DFT results

| Compound | Space group | System | Theory | Remark | Density of states within about 0.4 eV of the Fermi energy [states/eV per atom] |
|---|---|---|---|---|---|
| orthorhombic Mo7WN8 | Pmm2 | Ta_Mo center (site 3 of 5), 1/14 substitution | GGA-PBEsol | - | 0.381 |
| orthorhombic Ti4ZrN5 | Immm | O_N center (site 1 of 3), with 10% oxygen | SCAN | - | 0.401 |
| monoclinic MoW2Si6 | C2/m | As_Si center (next to 3 Mo, 5 Si and 2 W), 1/18 substitution | GGA-PBEsol | - | 0.171 |
| hexagonal WNbSe2Te2 | P-6m2 | - | r²SCAN | doubtful | 0.502 |